Formula, Symmetry, System, Method, Remark, Result
ordered Ga0.25Al0.75As0.5P0.25Sb0.25, Pm, (001) plane strained biaxially by -1%, PBEsol, -, lowest optical phonon at the zone centre (negative if imaginary) 47.35 cm⁻¹
CaLaNiCu, Amm2, -, PBEsol+SOC, -, density of states within about 0.2 eV of the Fermi level 0.765 states/eV per atom; mean Fermi velocity 3.342 10⁵ m/s
RbSr2TaO5, Immm, -, mBEEF, doubtful, hole mass (harmonic mean over directions) 3.130 m_e
SnGe5P6, Cm, at 6 GPa, LDA, -, calculated band gap 0.00 eV
PdAuZn, Cm, -0.75% biaxial strain in the (001) plane, r2SCAN, -, lowest optical phonon at the zone centre (negative if imaginary) 69.66 cm⁻¹
SrPdAg4, P-6m2, -, r2SCAN, -, phonon-limited resistivity at 300 K 6.9 μΩ cm
YPd2Al, R-3m, -, PBEsol, -, phonon-limited resistivity at 300 K 12.2 μΩ cm
MgCuZn3O5, Imm2, -, HSE06, -, formation energy -1.52 eV/atom